DFT results

Compound, Symmetry, Case, Method, E(1+/0) - E_VBM [eV], E_CBM - E(1+/0) [eV], E(0/1-) - E_VBM [eV], E_CBM - E(0/1-) [eV]
Li2(OH)I, Pnma, I vacancy, DFT-HSE06, 4.02, 1.43, 5.00, 0.45